First-principles data

At the PBE+D3(BJ) level, a neutral Al vacancy (next to 1 Al and 3 S) in Al2SeS (space group P-6m2) (32-atom cell) (remark: doubtful: the moment doesn't fit the electron count, so bands are partly filled on this k-mesh) shows a total magnetization of the cell of 0.556 μ_B and a maximum atom-resolved spin moment of 0.037 μ_B.

At the DFT-PBE level, P substituting for Se in AgCrSSe (space group R3m) (1 in 7) shows a total magnetization of the cell of 20.01 μ_B and a maximum atom-resolved spin moment of 2.713 μ_B.

According to DFT-HSE06, a neutral O vacancy in SmOCl (space group P4/nmm) (24-atom cell) has a total magnetization of the cell of 42 μ_B and a maximum atom-resolved spin moment of 5.064 μ_B.

At the RPBE level, a N atom occupying an O lattice site (next to 1 Cd and 3 Zn) in ordered Cd0.5Zn0.5O (space group P3m1) (5.56% N-doped) (remark: doubtful) shows a total magnetization of the cell of 1 μ_B and a maximum atom-resolved spin moment of 0.538 μ_B.

According to DFT-PBE, O substituting for F in Li3FeF6 (space group P-31m) (16.7% O) has a total magnetization of the cell of 4 μ_B and a maximum atom-resolved spin moment of 2.730 μ_B.

According to DFT-PBEsol, a neutral Te monovacancy in BeTeO4 (space group I-4) (periodic cell with 30 atoms) has a total magnetization of the cell of 2 μ_B and a maximum atom-resolved spin moment of 0.296 μ_B.

At the r2SCAN+D3(BJ) level, a Sb atom occupying a Se lattice site in Bi2O2Se (space group I4/mmm) (substitution level 1/5) (remark: doubtful) shows a total magnetization of the cell of 1 μ_B and a maximum atom-resolved spin moment of 0.336 μ_B.

According to r2SCAN+rVV10, a neutral N monovacancy (next to 2 B) in ordered Ga0.5Al0.5BN2 (space group Amm2) (periodic cell with 32 atoms) has a total magnetization of the cell of 1 μ_B and a maximum atom-resolved spin moment of 0.171 μ_B.

At the PBE+U level, a Sb atom occupying a Co lattice site in Ga2CoO4 (space group I4_1/amd) (substitution level 1/4) (remark: doubtful: the moment doesn't fit the electron count, so bands are partly filled on this k-mesh) shows a total magnetization of the cell of 2.578 μ_B and a maximum atom-resolved spin moment of 2.614 μ_B.

At the TASK level, a N atom occupying an O lattice site (next to 3 In and 1 Zn) in ordered Cd0.5Zn0.5In2O4 (space group F-43m) (12.5% N-doped) shows a total magnetization of the cell of 1 μ_B and a maximum atom-resolved spin moment of 0.304 μ_B.

According to revPBE, a Ga atom occupying a Hg lattice site (next to 3 S and 1 Se) in ordered Hg0.4Zn0.6S0.4Se0.6 (space group Cm) (substitution level 1/6) (remark: doubtful: the moment doesn't fit the electron count, so bands are partly filled on this k-mesh) has a total magnetization of the cell of 0.546 μ_B and a maximum atom-resolved spin moment of 0.033 μ_B.

According to RPBE+D3, Zn substituting for Au in RbAu (space group Pm-3m) (1 in 16) (remark: doubtful) has a total magnetization of the cell of 0.141 μ_B and a maximum atom-resolved spin moment of 0.007 μ_B.

At the PBE+D3(BJ) level, neutral H at an interstitial site in ordered W0.5Mo0.5Se2 (space group P-6m2) (periodic cell with 24 atoms) (remark: doubtful) shows a total magnetization of the cell of 0.107 μ_B and a maximum atom-resolved spin moment of 0.023 μ_B.

According to DFT (LDA), C substituting for N (site 1 of 2) in BN (space group P-6m2) (12.5% C) has a total magnetization of the cell of 0.912 μ_B and a maximum atom-resolved spin moment of 0.355 μ_B.

According to optB88-vdW, a Ga atom occupying a Sn lattice site in SnBa2O4 (space group Pbam) (substitution level 1/4) has a total magnetization of the cell of 1 μ_B and a maximum atom-resolved spin moment of 0.341 μ_B.

At the DFT-r2SCAN level, a neutral Te monovacancy in ZnCoTe2 (space group P-4m2) (32-atom simulation cell, +3% equibiaxial strain parallel to (001)) shows a total magnetization of the cell of 0.000 μ_B and a maximum atom-resolved spin moment of 2.103 μ_B.

At the rev-vdW-DF2 level, a neutral Cu interstitial in GaAl2PAs2 (space group P3m1) (24-atom cell) (remark: doubtful) shows a total magnetization of the cell of 0.005 μ_B and a maximum atom-resolved spin moment of 0.000 μ_B.

According to DFT-PBEsol, a neutral Mo-on-Se antisite defect (site 4 of 4) in ordered W0.25Mo0.75Se2 (space group Pmm2) (periodic cell with 24 atoms) has a total magnetization of the cell of 2 μ_B and a maximum atom-resolved spin moment of 1.990 μ_B.

According to DFT-r2SCAN, a neutral N monovacancy (next to 1 B) in AlBN2 (space group P3m1) (36-atom simulation cell, -1% equibiaxial strain parallel to (0001)) has a total magnetization of the cell of 1 μ_B and a maximum atom-resolved spin moment of 0.285 μ_B.

According to DFT-PBEsol, a neutral Sn vacancy in SnSiO4 (space group Cmmm) (under +1.5% of biaxial strain in the (001) plane ({001} on the underlying tetragonal axes), 24-atom cell) (remark: doubtful: the moment doesn't fit the electron count, so bands are partly filled on this k-mesh) has a total magnetization of the cell of 1.509 μ_B and a maximum atom-resolved spin moment of 0.196 μ_B.

According to DFT-PBE, Sb substituting for Mg in CaMgF4 (space group Cmmm) (1 in 4) has a total magnetization of the cell of 1 μ_B and a maximum atom-resolved spin moment of 0.164 μ_B.

According to DFT-PBE, a neutral Re vacancy in ReAg2Cl6 (space group R-3) (36-atom cell) (remark: not the ground state) has a total magnetization of the cell of 5 μ_B and a maximum atom-resolved spin moment of 1.630 μ_B.

At the DFT-PBEsol level, neutral H at an interstitial site in Ruddlesden–Popper Zr2Ba3O7 (periodic cell with 24 atoms) (remark: doubtful: the moment doesn't fit the electron count, so bands are partly filled on this k-mesh) shows a total magnetization of the cell of 0.554 μ_B and a maximum atom-resolved spin moment of 0.029 μ_B.

At the WC level, a neutral O vacancy in La2O3 (space group P6/mmm) (30-atom cell) (remark: doubtful: the moment doesn't fit the electron count, so bands are partly filled on this k-mesh) shows a total magnetization of the cell of 0.973 μ_B and a maximum atom-resolved spin moment of 0.195 μ_B.